DFT results

Calculations on CeCm4O10 (I4/mmm, no. 139) with DFT-r2SCAN yield a net magnetisation of 24 μB per formula unit, a magnetization of 1.40 T and a DOS spin polarization at EF of 100 %.

With DFT-r2SCAN, we obtain for LaCm(PO4)2 (I-4m2, no. 119) a net magnetisation of 7 μB per formula unit and a magnetization of 0.51 T.

With r²SCAN+rVV10, we obtain for Cm4Po3S4 (C2/m, no. 12) a net magnetisation of 0.00 μB per formula unit.

Calculations on Rb2NaCmF6 (I4/m, no. 87) with DFT-r2SCAN yield a net magnetisation of 7 μB per formula unit and a magnetization of 0.45 T.